First-principles data

subsurface interstitial O under the Ru(10-10) surface (the most weakly bound atom of an adsorbed layer of 4.3 O atoms/nm² (3 per cell), with the others left on the surface, most stable site up to 2.15 Å deep) was studied in rev-vdW-DF2, where its height of O above the clean surface's top atoms equals -0.63 Å, its distance from O to the nearest Ru equals 1.96 Å, its distance from O to the nearest other O of the layer equals 2.42 Å and its Bader charge of O equals -0.89 e.